Within DFT (r2SCAN), an N vacancy near the interface of SiO₂ deposited on the polar faces of Al₀.₂₅Ga₀.₇₅N (in Al₀.₂₅Ga₀.₇₅N, 5.9 Å from interface 2 (Al₀.₂₅Ga₀.₇₅N (0001̄), N face, against SiO₂), 2 Al + 2 Ga neighbours) (remark: one site in one model; not converged with the cell's size; an unsure charge correction; the same calculation in HSE06 missed its lab check) is found to have an effective correlation energy U for defect charge q = +2 of -0.02 eV and an effective correlation energy U for defect charge q = +1 of 2.10 eV.